Simulation summary

4H-SiC in P63mc, vanadium (V, which isn't a vacancy) on Si's site next to interstitial C, 4H polytype, charge +1, spin 1, on the quasi-cubic site of Si, about C3v symmetry, nucleus: C with 1 C at 1.32 Å and 3 Si at 1.92 Å, 3.07 Å from the atom with the most spin by HSE06 (remark: the ground state is unsure) => principal ¹³C hyperfine value (smallest in size) -2.14 MHz, principal ¹³C hyperfine value (middle in size) -2.14 MHz, principal ¹³C hyperfine value (largest in size) -7.99 MHz, core-polarization part of the isotropic ¹³C hyperfine coupling -4.86 MHz
Ga dangling bond (backed by three N) with the Ga replaced by Ge, near the interface of Si3N4 on the polar faces of Al0.25Ga0.75N, cation-polar (0001) Al0.25Ga0.75N/Si3N4 interface #1, site 0.6 Å into Al0.25Ga0.75N by HSE06 (remark: one site in one model) => net spin moment (charge state 0) 0.00 μB, length of the Ge atom's shortest bond, to N (charge state 0) 2.018 Å, intrinsic atomic orbital (IAO) charge of the Ge atom (charge state 0) 0.61 e
amorphous InGaZnO4, one Ne atom, at one cell's bottleneck, in a ring of 2 Ga, 2 In, 1 Zn and 5 O atoms, centred 1.46 Å from the nearest atom of the undisturbed glass, closest contact Ne to O 2.22 Å, at the transition state by r²SCAN+rVV10 (remark: a learned potential made the glass; bonds of the glass change; the top is approximate, as no saddle converged) => harmonic wavenumber of the guest with the glass held still (highest mode) 440 cm-1, harmonic wavenumber of the guest with the glass held still (2nd highest mode) 250 cm-1
m-O2Zr, substitutional Mo on the Zr site (Mo_Zr), charge 0, spin 1, about C1 symmetry, nucleus: O with 1 Mo at 2.02 Å and 2 Zr at 2.07 to 2.17 Å, 2.02 Å from the atom with the most spin by r²SCAN on HSE06 geometries (remark: in a test radical the isotropic part was over 25% off the all-electron value) => isotropic ¹⁷O hyperfine coupling a -3.99 MHz, axial ¹⁷O hyperfine coupling b (A∥ = a + 2b) -2.34 MHz
bare Au(111), ordered monolayer of the phosphonic acid C18H39O3P (R-PO(OH)2 → RPO3* + H2, R = octadecyl), 3.92 molecules per nm², 2 per cell by rev-vdW-DF2 (remark: this kind of calculation missed its lab check; such changes were mostly too negative; without the herringbone reconstruction) => change in work function on coating 0.01 eV
gaseous AlMe3(OH2), name: aquatrimethylaluminium by binary-encounter-Bethe (BEB) theory on Hartree-Fock orbitals with an ωB97M-V threshold (remark: this method missed its lab check) => peak total electron-impact ionization cross section 14.8 Å²
orthorhombic (Pca2_1) Hf0.5Zr0.5O2(001) ferroelectric capacitor with Ti-terminated TiN(111) electrodes at zero bias, cation-ordered monodomain film of 8 cation layers, rocksalt TiN electrodes strained to the film lattice, sharp interfaces, P relative to cubic fluorite by TASK on r²SCAN+rVV10 geometries (remark: the same calculation in HSE06 missed its lab check; the film became distorted at an interface) => electron barrier (interface that the polarization points toward) 0.51 eV
TiSi2 in Fddd, Co migration by the vacancy mechanism, starting from Co on Si's site and a vacancy of Si, whose lowest pair has Co moved to Ti's site, axes a < b < c by r²SCAN (remark: not checked against measurements; the host rearranges differently round the pair and the lone vacancy) => solute-vacancy binding energy (positive if they attract) 0.60 eV
*Mo(CH2CHCHCH2)3 → *Mo(CH2CHCHCH2)2(CH2CHCCH2) + *H on CH2CHCHCH2*-precovered Mo(110), 1.7 CH2CHCHCH2* nm⁻², cell cross-section 1.75 nm^2 by RPBE//rev-vdW-DF2 => activation barrier from the adsorbed reactant 0.70 eV
amorphous HfAl2O5, reaction Hf-O + NH3 → Hf-NH2 + H-O of one molecule with one Hf-O bond, at one 1.95 Å bond picked for a low transition state, with the attacked Hf bonded to 6 O, and the leaving O to 1 Al and 1 Hf at an angle of 161° to the bond by r²SCAN on r²SCAN+rVV10 geometries (remark: barely checked against measurements; a learned potential made the glass; other bonds change too; probably about 0.2 eV too low, to judge by coupled cluster on molecules; the search is unsure in glasses with a metal; the attacked bond doesn't fully break; includes a lasting rearrangement of the glass) => transition-state energy (relative to the free gas and the empty glass) 1.12 eV
N vacancy with added 2 F near the interface of pseudomorphic Al0.25Ga0.75N on GaN(0001), 1.0 Å into the Al0.25Ga0.75N from interface 1, the Ga face, (0001), of GaN against Al0.25Ga0.75N by HSE06 (remark: one site in one model; not checked against measurements) => binding energy (positive if bound) relative to 2 free F atoms (charge +1 before and after) 7.97 eV, binding energy (positive if bound) relative to 2 free F atoms (Fermi level at the VBM of GaN) 7.03 eV, binding energy (positive if bound) relative to 2 free F atoms (Fermi level at mid-gap of GaN) 7.97 eV, binding energy (positive if bound) relative to 2 free F atoms (Fermi level at the CBM of GaN) 7.88 eV
thermal ALD of Ni on Ni(111) from NiCp(NO), then CH3CH(CH3)OH, doses: 10 Pa for 2 s then 100 Pa for 10 s, with 5 s purges by a mean-field microkinetic model on rev-vdW-DF2 (worse than guessing on published processes) (remark: this model missed its lab check; may miss an oxide, with no Hubbard U; the model has no sink for the precursor's carbon, so any that stays limits growth; no growth of Ni, with solid C favoured; that may be false, as this functional puts deposition too far uphill) => net Ni growth per cycle (100 °C) 0.00 atoms/nm², net Ni growth per cycle (200 °C) 0.00 atoms/nm², net Ni growth per cycle (300 °C) 0.00 atoms/nm², net Ni growth per cycle (400 °C) 0.0058 atoms/nm²
Bi at an Ru site in a-Ru37Ta37N26, mean value over the sites sampled by r²SCAN (remark: not checked against measurements; a learned potential made the glass; only 1 site gave a value; sites were chosen for an easy hop of the host's atom) => binding energy to a neighbouring Ru vacancy (positive if they attract) 0.05 eV
m-HfO2, Zr–Nb complex (Zr_Hf–Nb_Hf), charge -1, spin 1, about C1 symmetry, nucleus: Zr with 7 O at 1.99 to 2.28 Å, part of the defect, 3.92 Å from the atom with the most spin by DD-PBE0 on HSE06 geometries (remark: hardly checked against measurements for such a metal; the isotropic part lacks core polarization) => axial ⁹¹Zr hyperfine coupling b (A∥ = a + 2b) 0.41 MHz
amorphous indium zinc oxide with an atomic In:Zn ratio of 1:5, O atom (neighbours Zn at 1.90 Å (which has 4 O), Zn at 1.92 Å (4 O), Zn at 2.00 Å (3 O), Zn at 2.00 Å (4 O); 2.61 Å from the defect) at an O vacancy (charge 0; the missing O was bonded to 4 Zn; nearest metals Zn at 1.6 Å, Zn at 1.7 Å, Zn at 1.8 Å, Zn at 2.5 Å and In at 3.0 Å) by LAK ΔSCF on r²SCAN geometries (remark: not checked against measurements; a learned potential made the glass; it may ionize in a larger cell) => core-level O 1s binding-energy shift (relative to its element's mean in the defect-free film) 0.14 eV
HI adsorbed on Ir(111) precovered with 2.9 CH2CHCH2 per nm², 1.03 nm² cell by optB88-vdW//rev-vdW-DF2 (remark: the same calculation in rev-vdW-DF2 missed its lab check on clean surfaces; an adsorbed state may be short-lived) => adsorption energy (negative if bound) -0.72 eV, change in adsorption energy from the clean surface (positive if weaker) -0.02 eV
amorphous Ga-Zn oxide (Ga:Zn = 5:1), O atom (bonded to 2 Ga and 1 Zn at 1.81 to 1.92 Å), defect-free, quenched sample 7 by r²SCAN (remark: such values missed their lab check; a learned potential made the glass) => quadrupole coupling C_Q of ¹⁷O 6.84 MHz, field-gradient asymmetry η 0.32
gaseous SnHCl2, name: dichlorohydridotin by G0W0@ωB97X-D3(BJ)//ωB97X-D3(BJ) (remark: not checked against measurements) => binding energy of occupied level 7 (counted from the highest, with levels of like energy grouped) 13.1 eV, binding energy of occupied level 8 (counted from the highest, with levels of like energy grouped) 13.4 eV, binding energy of occupied level 9 (counted from the highest, with levels of like energy grouped) 13.5 eV, binding energy of occupied level 10 (counted from the highest, with levels of like energy grouped) 16.6 eV, binding energy of occupied level 11 (counted from the highest, with levels of like energy grouped) 17.2 eV, binding energy of occupied level 12 (counted from the highest, with levels of like energy grouped) 24.8 eV
Zn on Si's site near the interface of amorphous SiO2 on amorphous InGaZnO4, 1.1 Å into the amorphous SiO2 from interface 1, at a site bonded to 4 O, Fermi level at the VBM of amorphous InGaZnO4, against hcp Zn and Si by r²SCAN (remark: one site in one model; includes a wider rearrangement of the stack; not converged with the cell's size; not checked against measurements) => formation energy (charge 0) 7.76 eV, formation energy (charge -1) 7.82 eV, formation energy (charge -2) 8.36 eV
an In dangling bond (backed by two As and one O) near the interface of Al2O3 on In-terminated InAs(001), 0.7 Å into the InAs from interface 2, the lower cation-terminated (001) face of InAs against Al2O3, total charge 0, reaction: In• + H2O → In-OH + H by LC-ωPBE (remark: one path at one site in one model; the released atom ends up bonded, not free; an end point may not be fully relaxed; the products have a lower arrangement; not checked against measurements) => energy of the final state relative to the neutral dangling bond alone and H2O in the gas 1.66 eV
zinc-blende CdTe in F-43m, vacancy of Cd next to interstitial H, charge +1, atom: Cd with 3 Te at 2.75 to 2.77 Å, 5.1 Å from the defect by r²SCAN ΔSCF (remark: such values missed their lab check, which had only other elements) => core-level Cd 3d binding-energy shift (relative to the perfect crystal) 0.66 eV, initial-state part of the Cd 3d shift (relative to the perfect crystal) 0.60 eV, final-state (screening) part of the Cd 3d shift (relative to the perfect crystal) 0.06 eV
BN in F-43m, Si on B's site, net spin 0 μB at charge +1 and 1 μB at charge 0 by HISS (remark: one charge is never the lowest (negative U); from an extrapolated curve; such barriers missed their lab check, and real ones can be far lower) => classical capture barrier from the configuration-coordinate curves (electron capture at charge +1) 0.14 eV, Marcus capture barrier (electron capture at charge +1) 0.17 eV
an α-In2Se3-type monolayer of In2SSe2 (S-In-Se-In-Se from the bottom), relaxed from a polar start, fourfold metal below and sixfold above by r²SCAN (remark: not checked against measurements; another form is lower than the polar one) => valence band maximum relative to the vacuum above -6.627 eV, conduction band minimum relative to the vacuum above -5.743 eV
SiH3N(CH3)2 adsorbate on delta-Ni2Si(100) indexed with b < a < c, Ni termination, precovered with PF3 at 2.9 nm⁻², cell cross-section 1.05 nm^2 by rev-vdW-DF2 (remark: the layer rearranges into a higher form than its reference, and a lower one may exist; an adsorbed state may be short-lived; it may split as it lands) => net Bader charge on the adsorbate 0.13 e, work function change on adsorption -0.59 eV, highest harmonic wavenumber of the adsorbate 3092 cm-1